Formula & Space group & Case & Functional & Remark & Distance from the Ni atom to its nearest neighbour, Te (charge +2) [Å] \\
\hline
rhombohedral Bi2Te3 & R-3m & interstitial Ni & DD-RSH-CAM & this charge state isn't settled & 2.62 \\